According to harmonic transition-state theory on RPBE//rev-vdW-DF2, the reaction Al(N(CH3)2)2(EtCp)* → Al(N(CH3)2)(EtCp)* + N(CH3)2* on Al-terminated NiAl(100) has a log10 of the reaction probability per gas-surface collision at 300 °C of -0.9.
At the ωB97M-V//ωB97X-D3(BJ) level, the gas-phase formation of Ir(OH)₄F₂ and HF from Ir(OH)₃F₃ and H₂O by protonolysis (remark: this method missed its lab check on transition metals' reaction enthalpies; strong spin-orbit coupling is left out) shows an enthalpy change of the reaction at 298 K of 3.0 kJ mol⁻¹, a Gibbs free energy of reaction at 100 °C and 1 bar of 2.2 kJ mol⁻¹, a Gibbs free energy of reaction at 200 °C and 1 bar of 1.9 kJ mol⁻¹, a Gibbs free energy of reaction at 300 °C and 1 bar of 1.4 kJ mol⁻¹ and a Gibbs free energy of reaction at 400 °C and 1 bar of 0.8 kJ mol⁻¹.
At the PBEsol ΔSCF on r²SCAN+rVV10 geometries level, an O atom (bonded to C and Al, and to Cu of the surface) of intact adsorbed AlMe2(OiPr) on bare Cu(111) (coverage 0.67 per nm²) (remark: its lab check passed, but had no case like this) shows an O 1s core-level binding energy (CLBE, Fermi-level reference, aligned to one measured peak) of 530.97 eV.
At the r²SCAN with a full core hole level, an O atom (neighbours Zn at 2.02 Å (which has 4 O), Zn at 2.02 Å (4 O), In at 2.08 Å (5 O), In at 2.10 Å (5 O); 2.67 Å from the defect) at an O vacancy (charge +2; the missing O was bonded to 4 In; nearest metals In at 2.0 Å, In at 2.3 Å, In at 2.4 Å, In at 2.4 Å and Ga at 3.3 Å) in amorphous In-Ga-Zn-O (In:Ga:Zn = 3:1:2) (broadening width 1 eV, energies corrected to reproduce the experimental peak in ZnO) (remark: not checked against measurements; a learned potential made the glass; includes a lasting rearrangement of the glass) shows a X-ray absorption cross-section σ at O K-edge peak 1 of 5 of 0.31 Mb, an O K-edge XAS peak cross-section (peak 2 of 5) of 0.84 Mb, a photoabsorption cross-section σ at the 3rd of 5 O K-edge peaks of 0.85 Mb, a σ_peak (O K-edge, peak 4 of 5) of 0.85 Mb and a σ_peak (O K-edge, peak 5 of 5) of 0.53 Mb.